Simulation summary

| Compound | Symmetry | Case | Method | Result |
|---|---|---|---|---|
| Li2Al2SiGe3O12 | P1 | -0.8% uniaxial strain along [100] | DFT (PBE) | hole mass (harmonic mean over directions) 2.304 m_e; energy relative to the unstrained cell 0.400 meV/atom; uniaxial stress, positive in tension -1.269 GPa |
| AlPb2TaO6 | No. 25 | - | r2SCAN meta-GGA | hole mass (harmonic mean over directions) 0.517 m_e |